First-principles data

[DFT (LDA)] Na2SeO4 (space group Cmcm), -1.5% uniaxial strain along [010]: computed minimum direct band gap = 3.428 eV
[HSE12s] SnAlAgSc (space group Pmmm, #47): computed electronic band gap = 0.00 eV
[DFT-HSE06] Al₅Ni₄Ti (space group P4/mmm, #123), (001)-plane biaxial strain: +1%: D(E) averaged from about 0.2 eV below to about 0.2 eV above E_F = 0.286 states/eV per atom
[DFT-PBEsol] Nb2WIrO8 (space group Imm2): average volume per atom = 11.3 Å³ per atom
[DFT (LDA)] Mn₂B (space group I4/mcm, #140): D(E) averaged from about 0.2 eV below to about 0.2 eV above E_F = 0.822 states/eV per atom
[TASK] C₁₂H₁₂S₄ (space group P2₁/c, #14): computed minimum direct band gap = 1.975 eV
[DFT-PBEsol] TaSiCSn (space group Pmm2, #25), lattice fixed to that of PbSiCSn: spectral reflectance at 589 nm = 39.48 %, n at 589 nm = 2.939, extinction coefficient at 589 nm = 1.977, n at 193 nm = 1.357, extinction coefficient at 193 nm = 2.175
[GW (G0W0 from HSE06)] HgSb2SeSCl2 (space group Cm), -1% biaxial strain in the (100) plane: computed electronic band gap = 2.21 eV
[r2SCANh+SOC] RbIBr2 (space group R-3m), +2.4% uniaxial strain along [0001], other dimensions held: computed minimum direct band gap = 2.849 eV
[PET-MAD-S 1.6 (machine-learned potential)] Nb₂SC MAX phase (space group P6₃/mmc, #194): average volume per atom = 14.0 Å³ per atom
[DFT-HSE06] NaGeBiTe3 (space group P3m1), +2% uniaxial strain along [0001]: mean transverse strain ε_trans = -0.433 %
[r2SCAN+D3(BJ)] VSnPtSe6 (space group Cm), spins alternating (010) planes: D(E) averaged from about 0.4 eV below to about 0.4 eV above E_F = 0.432 states/eV per atom, largest local magnetic moment (spin contribution) = 1.617 Bohr magnetons